At the rev-vdW-DF2 level, ilmenite-type CaSnO3 (+1% axial strain along [0001] at fixed cross-section) shows an elastic strain energy of 0.703 meV atom⁻¹ and a σ (uniaxial, tension positive) of 1.641 GPa.
At the rev-vdW-DF2 level, 1T-CrSe2 (-0.75% (0001) biaxial strain) shows a total magnetic moment per atom of 0.73 μB/atom.